Calculated properties

the reaction Ir(MeCp)(cod)* → Ir(cyclo[C(CH2)CHCHCHCH])(cod)* + H* on Ir(211) precovered with 7.7 O per nm² (1.82 nm² cell, cod: 1,5-cyclooctadiene) was studied in r2SCAN+rVV10//rev-vdW-DF2 (remark: the same calculation in rev-vdW-DF2 missed its lab check on clean surfaces' barriers; an adsorbed state may be short-lived), where its E_a from the adsorbed reactant equals 0.65 eV.
H–P bond cleavage in adsorbed PH on Rh(100), leaving H* and P* was studied in harmonic transition-state theory on optB88-vdW//rev-vdW-DF2 (remark: the same calculation in rev-vdW-DF2 missed its lab check on barriers; the saddle is mainly another motion than the bond's breaking), where its log₁₀ of the forward rate constant k_f (s⁻¹) at 200 °C equals 7.2, its log₁₀ of the forward rate constant k_f (s⁻¹) at 300 °C equals 8.2, its log₁₀ of the forward rate constant k_f (s⁻¹) at 400 °C equals 9.0 and its 300 °C reverse rate constant per site at unit coverages, log10(k/s⁻¹) equals 4.2.
An Ir-for-Zr substitution (IrZr) in baddeleyite (zirconium oxide) (net spin 1 μB at charge -2 and 0 μB at charge -3) was studied in r²SCAN (remark: one charge is never the lowest (negative U); such values missed their lab check), where its lattice relaxation energy in charge state -2, starting from the relaxed structure of charge state -3 equals 0.77 eV, its Huang–Rhys factor in charge state -2, starting from the geometry of charge state -3 equals 18, its effective phonon energy ħΩ in charge state -2, along the -2/-3 configuration coordinate equals 33 meV, its lattice relaxation energy in charge state -3, starting from the relaxed structure of charge state -2 equals 0.75 eV, its Huang–Rhys factor in charge state -3, starting from the geometry of charge state -2 equals 17 and its effective phonon energy ħΩ in charge state -3, along the -2/-3 configuration coordinate equals 35 meV.
Within RPBE on rescaled PBEsol geometries, a substrate-free layer, 0.79 nm thick, parallel to the (0001) plane of Co (cobalt) (P6₃/mmc, no. 194) (4 atomic layers, with 9.6 H atoms/nm² adsorbed in an ordered layer on the top face, 300 K, current along [11-20]) (remark: not checked against measurements; for the clean film: a lower magnetic state may have been missed) is found to have a ballistic conductance relative to the clean film along the same crystal direction of 0.855.
Within HSE06 on r2SCAN geometries, N_O at an a-type edge threading dislocation in ZnO (zinc(II) oxide) (P6₃mc, no. 186) (Burgers vector 1/3⟨11-20⟩, line along [0001], glide plane (1-100), core structure: 8 ring, one defect per 10.4 Å of line) (remark: the same calculation in r2SCAN missed its lab check in Si) is found to have a defect–dislocation interaction energy, attraction counted as positive, Fermi energy 0.21 eV above the valence band edge of 1.69 eV and a defect–dislocation interaction energy, attraction counted as positive, Fermi energy 2.45 eV above the valence band edge of 0.77 eV.
An O atom (neighbours Ga at 1.83 Å (which has 4 O), In at 2.03 Å (5 O), In at 2.24 Å (6 O)) in a-InGaO (In:Ga = 1:1) (defect-free, quenched sample 5, 1 eV broadening, energy scale calibrated to ZnO's measured peak) was studied in r2SCAN with half a core hole (remark: such values missed their lab check; a learned potential made the glass), where its O K-edge absorption threshold (taken at a cross-section of 0.25 Mb) equals 531.60 eV, its O K-edge XAS centroid (528–548 eV) equals 538.67 eV, its energy of the 1st of 3 peaks in the oxygen K-edge X-ray absorption spectrum equals 535.2 eV, its absorption peak position E_peak at the O K edge (peak 2 of 3) equals 540.8 eV and its O K-edge XAS peak energy E_peak (3rd of 3) equals 545.8 eV.
Within r2SCAN+rVV10, WCl5 adsorbed on bare AlN(10-10) (coverage 1.08 per nm², intact) (remark: at best metastable, as a reacted form is lower in r2SCAN+rVV10) is found to have a shortest bond from adsorbate Cl to surface Al of 2.21 Å, a shortest bond from adsorbate W to surface N of 2.06 Å and a largest change in W-Cl bond length on adsorption of 0.392 Å.
The etch step (*O)Si(OH)3 + H2O(g) + H2O(g) → *OH + H2O(g) + Si(OH)4(g) (H2O breaking the last Si-O back bond, with a second H2O as the proton's relay; once the site has reacted with 2 H2O) on amorphous Si2N2O with 1.7 NH2, 3.4 OH and 3.4 NH per nm² (at the Si that starts bonded to O at 1.62, O at 1.62, O at 1.63 and O at 1.63 Å, whose 1.62 Å bond breaks, 1.18 nm² cell) was studied in rev-vdW-DF2//r2SCAN+rVV10 (remark: r2SCAN+rVV10 missed its lab check on barriers; a higher saddle may lie on the way; its edge-sharing tetrahedra may be unusually reactive; one patch of a glass that a learned potential made; one site of one small amorphous model; the surface is metastable, as it has a lower form), where its E_a (from the adsorbed state) equals 0.96 eV, its TS energy relative to isolated reactants equals -0.18 eV, its ΔE‡_rev (adsorbed products → TS) equals 0.57 eV and its overall barrier height (greatest energy of any state above any preceding one, desorption steps included) equals 1.97 eV.
the elementary step AlH(CH₃)₂* → Al(CH₃)₂* + H* on IrAl(110) (Al/Ir termination, PF₃ precoverage 2.9 nm⁻²) (1.02 nm² cell) was studied in optB88-vdW//rev-vdW-DF2 (remark: the same calculation in rev-vdW-DF2 missed its lab check on clean surfaces' barriers; a bond is so stretched that an adsorbate may be little more than its pieces; no saddle, as the path falls straight to the products), where its ΔE_max of the proposed path vs. adsorbed reactant equals 0.14 eV and its E_max(proposed path) − E(separately adsorbed products) equals 0.28 eV.
Within r2SCAN+rVV10, m-ZrO₂ (space group P21/c) with substitutional Y at 12.5% and Si at 6.25% of cation sites plus charge-compensating vacancies at 3.12% of O sites (stress-free, one quasi-random Zr26Y4Si2O62 cell) (remark: the monoclinic phase is strongly distorted) is found to have a Bader charge of Zr (average) of 2.68 e.
Within r2SCAN+rVV10, a surface In atom (bonded to 5 O, and to Cl of the adsorbate; 0.8 Å below the adsorbate-free surface's top heavy atom; one of 2 alike) beside reacted SiHCl3 (split into Cl2HSi (on O) and Cl (on In)) on bare bixbyite In2O3(111) (coverage 0.56 per nm²) (remark: other products may be lower) is found to have a d_min(In–O) of 2.13 Å, a longest In–O bond of 2.31 Å and a substrate–adsorbate bond distance d(In–Cl) of 2.71 Å.
Within r2SCAN+rVV10, the band of the twist of CH2 bonded to two Mo and O (one mode per cell) at the reacting site after the step OMe* → H2C=O* + H* (earlier: OMe is adsorbed alone) on bare (110)-oriented Mo (1.1 nm² cell) (remark: the product may have lower forms) is found to have a participation of the named motion in the band of 70 %.